Crystal  Space group  Functional  Remark  Formation enthalpy [eV atom⁻¹]
TiPdAuIn  F-43m, #216  PET-OMat-S (machine-learned potential)  -  -0.45
Y5SbAs4  Immm, #71  DFT-LDA  doubtful: it includes the strain energy of another functional's geometry  -1.55
Cu2Al2SeS3  C2, #5  SevenNet-0 (machine-learned potential)  -  -0.78
Mg2CdZnSe4  Amm2, #38  r2SCAN-L  -  -1.05
CaPdAs  P-6m2, #187  SevenNet-l3i5 (machine-learned potential)  -  -0.98
TaGeP  P4/nmm, #129  PET-MAD-S 1.6 (machine-learned potential)  -  -0.49
Yb4Sb2O  I4/mmm, #139  MACE-MPA-0 (machine-learned potential)  -  -1.76
WVC2  P31m  HSE  -  0.04
Au3AgZn4  R-3m, #166  HSE  -  -0.22
Mg4ZnS2TeSe2  Cm, #8  optB88-vdW  doubtful: it includes the strain energy of another functional's geometry  -1.24
Mg4STe3  P3m1, #156  GGA-PBEsol  -  -0.94
Cs3RbTlBr5  P1, #1  r²SCAN  -  -1.89
BaTlSe6I  P-6m2  HSE  -  -0.48
IrCu2Al  I4/mmm, #139  WC  -  -0.23
MgZn3Se4  P-43m, #215  GGA-PBEsol  -  -0.79
NiAu2  I4/mmm  AM05  -  0.04